Simulation summary

According to HSE06 hybrid DFT, LuBi2Pa3O12 in C2/m, no. 12 has a calculated band-gap energy of 4.39 eV.
At the HSE06 hybrid DFT level, Al2ZrO5 in Pbam, no. 55 shows a calculated band-gap energy of 4.27 eV.
According to HSE06 hybrid DFT, boron nitride in Pmc21, no. 26 has a calculated band-gap energy of 3.72 eV. Measurements on BN (h-BN, P63/mmc) find a band gap of 6.1 eV.
At the r2SCAN meta-GGA level, ScInN2 in R-3m, no. 166 shows a calculated band-gap energy of 2.26 eV.
At the r2SCAN+U level, paramontroseite vanadium dioxide in Pnma, no. 62 shows a calculated band-gap energy of 0.00 eV. Measurements on VO2 (phase not stated) find a band gap of 0.6 eV (approximate value).
At the r2SCAN+U+rVV10 level, Be2Co(BO3)2 in R-3, no. 148 shows a calculated band-gap energy of 3.90 eV.
According to HSE06 hybrid DFT, Fe5GeO8 in F-43m, no. 216 has a calculated band-gap energy of 0.89 eV.
At the HSE06 hybrid DFT level, P3O7 in Pnma, no. 62 shows a calculated band-gap energy of 6.39 eV.
At the HSE06 hybrid DFT level, Tl2WO6 in P321, no. 150 shows a calculated band-gap energy of 2.50 eV.
According to r2SCAN+rVV10, TiSeF8 in P21/c, no. 14 has a calculated band-gap energy of 4.67 eV.
At the r2SCAN+rVV10 level, Au5SbS4 in P-1, no. 2 shows a calculated band-gap energy of 1.40 eV.
According to r2SCAN+rVV10, ZnRh2SiS6 in R-3m, no. 166 has a calculated band-gap energy of 0.63 eV.